Calculations on La2PdO4 (Cmce) with HSE06 yield a calculated least direct gap of 1.42 eV and a calculated band gap with spin-orbit coupling of 1.38 eV.
Calculations on magnesium indium selenide (Mg₃In₂Se₆) (R3) with HSE06 yield a calculated least direct gap of 2.00 eV and a calculated band gap with spin-orbit coupling of 1.96 eV.